Within r2SCAN, Sc$_2$NiCu [Fm$\bar{3}$m] is found to have a plasma frequency ω$_p$ of 5.71 eV, a r.m.s. Fermi speed of 5.45 ×10⁵ m/s and a bulk resistivity × electron mean free path of 8.38 ×10⁻¹⁶ Ω m².
Y3RuGe3 [C2/m] was studied in r2SCAN, where its avg. Bader charge (Y) equals 1.58 e, its avg. Bader charge (Ru) equals -1.02 e and its avg. Bader charge (Ge) equals -1.24 e.
Within r2SCAN, CaSi [Pnma] is found to have a R(450 nm) of 35 %, a R(550 nm) of 48 %, a R(633 nm) of 40 % and a R(650 nm) of 38 %.
Within r2SCAN, Ag$_3$Au$_2$Sn [Fddd] is found to have a R(450 nm) of 66 %, a R(550 nm) of 70 %, a R(633 nm) of 73 % and a R(650 nm) of 74 %.
Within r2SCAN, Sc2FePtC [P4/mmm] is found to have a ρλ along the worst axis of 15.6 ×10⁻¹⁶ Ω m².
Within r2SCAN+rVV10, Sn$_6$SbTe$_3$S$_2$ [C2/m] is found to have an avg. Bader charge (Sn) of 0.75 e, an avg. Bader charge (Sb) of -0.53 e, an avg. Bader charge (Te) of -0.66 e and an avg. Bader charge (S) of -1.01 e.
Within r2SCAN shifted to the HSE06 gap, double perovskite La$_2$MgIrO$_6$ is found to have a refractive index approximately perpendicular to (001) at a wavelength of 589 nm of 0.69, a refractive index along the b axis at 589 nm of 0.92 and a RI at 589 nm (vibration direction 8° from a) of 1.35.
C26H32N4O8Zn [P-1] was studied in r2SCAN+rVV10, where its C$_{24}$ equals -2.6 GPa, its C$_{25}$ equals 3.3 GPa, its C$_{26}$ equals 6.3 GPa, its C$_{34}$ equals -0.7 GPa, its C$_{35}$ equals 3.5 GPa and its C$_{36}$ equals -1.5 GPa.